formula	system	theory	remark	result
Na/Ga co-substituted wurtzite ZnO with cation-site fractions of 25% Na and 25% Ga	fully relaxed, single Zn24Na12Ga12O48 SQS	r²SCAN+rVV10	the gap is narrow, which makes responses unsure	mean Born effective charge of Zn (perpendicular to c) 2.02 e; mean Born effective charge of Zn (along c) 2.08 e; mean Born effective charge of Na (perpendicular to c) 1.00 e; mean Born effective charge of Na (along c) 1.04 e; mean Born effective charge of Ga (perpendicular to c) 2.71 e; mean Born effective charge of Ga (along c) 2.74 e
wurtzite Zn0.67Mg0.33O with uncompensated vacancies on 4.17% of the O sites	stress-free, one quasi-random Zn32Mg16O46 cell	r²SCAN+rVV10	-	mean Born effective charge of Zn (perpendicular to c) 1.95 e; mean Born effective charge of Zn (along c) 2.03 e; mean Born effective charge of Mg (perpendicular to c) 1.92 e; mean Born effective charge of Mg (along c) 1.97 e; mean Born effective charge of O (perpendicular to c) -2.03 e; mean Born effective charge of O (along c) -2.10 e
wz-ZnO with a cation-site Mg concentration of 16.7%	fully relaxed, single Zn40Mg8O48 SQS	r²SCAN+rVV10	-	mean Born effective charge of Zn (perpendicular to c) 2.05 e; mean Born effective charge of Zn (along c) 2.10 e; mean Born effective charge of Mg (perpendicular to c) 1.90 e; mean Born effective charge of Mg (along c) 1.97 e; mean Born effective charge of O (perpendicular to c) -2.02 e; mean Born effective charge of O (along c) -2.08 e
w-Zn0.67Mg0.33O with 4.17% Ce and 4.17% compensating vacancies on the cation sublattice	fully relaxed, single Zn28Mg16Ce2O48 SQS	r²SCAN+rVV10	-	mean Born effective charge of Zn (perpendicular to c) 2.02 e; mean Born effective charge of Zn (along c) 2.05 e; mean Born effective charge of Mg (perpendicular to c) 1.89 e; mean Born effective charge of Mg (along c) 2.04 e; mean Born effective charge of Ce (perpendicular to c) 4.69 e; mean Born effective charge of Ce (along c) 4.78 e